| Compound | Space group | Method | Calculated band gap [eV] |
|---|---|---|---|
| Cs2Se | P63/mmc | PBE+D3 | 1.75 |